Simulation summary

- tetragonal AgRu4Hf5 in P4/mmm: r²SCAN volume per atom 17.4 Å3/atom
- rhombohedral InZn2Ba in R3m: r²SCAN volume per atom 27.3 Å3/atom